Calculated properties

At the r²SCAN level, Zn₂SeO₃F₂ in Pnma shows a bulk modulus B of 81 GPa.